O diffusion along the Σ17 (410)[001] symmetric tilt grain boundary in fcc Cu was studied in r2SCAN (remark: this method missed its lab check), where its segregation energy, E_seg, with respect to the most stable bulk site in Cu (negative for attraction) equals -1.31 eV.